First-principles data

When an isolated sheet of ordered W0.5Mo0.5S2 (+0.8% uniaxial strain along a shortest lattice vector) is calculated with revPBE, the electron affinity is 4.2 eV. We ran optB88-vdW on a sheet of CoBr2 (+2.4% uniaxial strain along a shortest lattice vector, other dimensions held) and found that its electron affinity is 6.0 eV.